First-principles data

* KLiF2 (C2/m): LDA (remark: doubtful: it includes the strain energy of another functional's geometry) mixing energy relative to KF and LiF in the Fm$\bar{3}$m structure 106.9 meV atom⁻¹